Computed values

clean m-ZrO2(-111), C atom (bonded to 2 F and 2 C; one of 4 alike) of intact adsorbed octafluorocyclobutane, θ = 0.75 nm⁻² by r2SCAN on r2SCAN+rVV10 geometries → Q_Bader of C (ground state) 1.31 e, atoms-in-molecules (AIM) charge on C with the core vacancy present and its charge counted 0.41 e, ΔN_Bader of the adsorbate (core-hole state minus ground state, overestimates charge transfer) 0.08, range of initial-state C 1s core-level shifts among like atoms (max − min) 0.22 eV